DFT results

Q: What does r2SCAN-D4//PBE0-D3(BJ) give for the gas-phase reaction AlH2(iBu) → AlH + isobutane (remark: not checked against measurements)?
A: The molar enthalpy of reaction, Δ_rH_m, at 298 K is 124.0 kJ/mol.

Task: estimate the ωB97M-V/SMD//B3LYP-D4 with no outer waters result for aqueous [Hg(C2H8N2)(H2O)3]²⁺ (distorted square pyramidal, singlet, ligand bound by 2 amine N; ligand, in any protonation state: ethylenediamine).
Answer: HOMO eigenvalue -10.320 eV, lowest unoccupied MO energy (orbital may be spatially diffuse) -0.172 eV, implicit-solvent free energy of solvation -853.6 kJ/mol and dipole moment about the center of mass 5.76 D

Task: estimate the r2SCAN+rVV10 result for Si(111), each top Si atom capped by one H, after adsorption of 1.7 HCl nm⁻² (1.15 nm^2 surface supercell) (remark: a rebuilt layer, which a real surface needn't reach).
Answer: mean Bader charge of added H bonded to 1 Si -0.67 e and d(H-Si), mean for added H bonded to 1 Si 1.489 Å

Task: estimate the rev-vdW-DF2 result for the band of the antisymmetric deformation of CH3 bonded to Si (4 modes per cell) at the reacting site after the step O-H* + SiMe3Cl → O-SiMe2Cl* + CH4 on amorphous SiO₂ slab bearing 4.1 OH per square nanometer of surface (supercell cross-section 1.5 nm²) (remark: not checked against measurements; one small patch, and a learned potential made the glass; the product may have lower forms).
Answer: IR intensity per cell from the dynamic dipole normal to the surface 6.3 km/mol